crystal & space group & system & functional & remark & surface energy [J/m2] & measured \\
\hline
Ga2AlP2Sb & P3m1 & (11-20) surface, 8.1 Å film & rSCAN & doubtful: it includes the strain energy of another functional's geometry & 0.6 & - \\
W5Mo2 & Fmmm & (100) surface, 4.7 Å film & EAM (force field) & - & 2.8 & - \\
rock-salt NSc (110) & Fm-3m & film thickness 11.1 Å & vdW-DF2 & doubtful: it includes the strain energy of another functional's geometry & 2.7 & - \\
hcp Ni (10-10) & - & film thickness 12.9 Å & EAM (force field) & - & 1.8 & Ni (Fm-3m): mean surface energy 1.81 J/m² (at the melting point) \\